* ordered BeMg0.5Cd0.5Se2 (I-4): HSE06 hybrid DFT (remark: without LO-TO splitting) highest optical phonon frequency at Γ 504 cm⁻¹
* Hf2N (dihafnium nitride) (I4_1/amd), at the lattice parameters of Ti2N: HSE06 hybrid DFT (remark: without LO-TO splitting) highest optical phonon frequency at Γ 785 cm⁻¹
* ScAlN2 (P4/nmm), at 3 GPa: HSE06 hybrid DFT (remark: without LO-TO splitting) highest optical phonon frequency at Γ 824 cm⁻¹
* SnCl3 (C2/m): DFT-LDA (remark: without LO-TO splitting) highest optical phonon frequency at Γ 376 cm⁻¹